Simulation summary

We ran r²SCAN+rVV10 on Sc₅GeTe₄ (space group I4/m) and found that its volume is 24 Å³/atom.
When double perovskite Ba₂YSbO₆ (space group Fm3̄m) is calculated with DFT (r2SCAN), the volume is 15 Å³/atom.
We ran DFT (r2SCAN) on Ti2CuGa (space group P4/mmm) and found that its volume is 15 Å³/atom.
We ran DFT (r2SCAN) on Ca₃AlAs₃ (space group Pnma) and found that its volume is 25 Å³/atom.